According to HSE06-D3(BJ)//r2SCAN+rVV10 with a CCSD(T) cluster correction, the reaction SiH3CH3(g) → SiH2CH3* + H* (dissociative adsorption) at the two atoms of one dimer (bare Si and bare Si) on otherwise Br-covered Si(001)-2×1 (2.36 nm² cell) (remark: not checked against measurements) has an adsorption energy before reaction (negative if bound) of -0.75 eV and a reaction energy (from the separated reactants to the product) of -2.48 eV.